Simulation summary

## m-ZrO2, Ga on the Zr site adjacent to Si on the Zr site, charge 0, spin 1/2, about C1 symmetry, nucleus: Zr with 7 O at 2.06 to 2.22 Å, 2.22 Å from the atom with the most spin
hybrid DFT (HSE06) results
remark: a lower, rearranged state exists; the isotropic part lacks core polarization
Zr-91 spin-dipolar hyperfine constant A_dip (A∥ = A_iso + 2A_dip): 0.72 MHz